We ran r²SCAN on PdAu6In (space group P-6m2) and found that its density of electronic states at ε_F is 0.31 per eV per atom.
We ran r²SCAN+rVV10 on Bi3AuSe2 (space group P-3m1) and found that its density of electronic states at ε_F is 0.40 per eV per atom.
When NiTa8Se8 (space group Pnma) is calculated with r²SCAN, the density of electronic states at ε_F is 0.47 per eV per atom.
We ran r²SCAN on Sm5Ga3 (space group P4/ncc) and found that its density of electronic states at ε_F is 0.70 per eV per atom.
We ran r²SCAN+rVV10 on RbLuCuSe3 (space group Cmcm) and found that its density of electronic states at ε_F is 0.72 per eV per atom.
We ran r²SCAN on Y2Ni3ZnGa4 (space group P-4m2) and found that its density of electronic states at ε_F is 0.58 per eV per atom.
When Ag2FeTeO6 (space group P2_1/c) is calculated with r²SCAN+U, the density of electronic states at ε_F is 0.15 per eV per atom.
We ran r²SCAN on Ni3Si (space group Pm-3m) and found that its density of electronic states at ε_F is 0.51 per eV per atom.
When Mg3Ga11 (space group Immm) is calculated with r²SCAN, the density of electronic states at ε_F is 0.33 per eV per atom.
When La2NiAs2 (space group P6_3/mmc) is calculated with r²SCAN, the density of electronic states at ε_F is 0.19 per eV per atom.
When Cu3Au2Al2 (space group C2/m) is calculated with r²SCAN, the density of electronic states at ε_F is 0.26 per eV per atom.
When Y3Ga3Si2 (space group Cmcm) is calculated with r²SCAN, the density of electronic states at ε_F is 0.44 per eV per atom.
We ran r²SCAN on LaAu2Si2 (space group I4/mmm) and found that its density of electronic states at ε_F is 0.26 per eV per atom.
We ran r²SCAN on BaMg2Tl2 (space group I4/mmm) and found that its density of electronic states at ε_F is 0.45 per eV per atom.
We ran r²SCAN on Zr2NiRu (space group P4/mmm) and found that its density of electronic states at ε_F is 0.51 per eV per atom.
We ran r²SCAN on Au12Ge (space group Im-3) and found that its density of electronic states at ε_F is 0.36 per eV per atom.